r²SCAN predicts that AuSnSb (P2<sub>1</sub>3) has a cell volume per atom of 24.9 A^3/atom.
GGA-PBEsol predicts that Ca8Te3SeH8 (C2/m) has a cell volume per atom of 17.8 A^3/atom.